First-principles data

Q: What does HSE06 on r2SCAN geometries give for an O atom (bonded to 1 In and 2 Ga; 3.12 Å from the defect) at interstitial H (charge +1; as a hydroxyl; nearest metals Zn at 2.3 Å, Zn at 2.4 Å, Ga at 2.5 Å, Ga at 2.8 Å and In at 3.2 Å) in melt-quenched amorphous InGaZnO4 (quench rate 270 K/ps) (remark: such values missed their lab check; a learned potential made the glass)?
A: The C_Q(¹⁷O) is 4.03 MHz.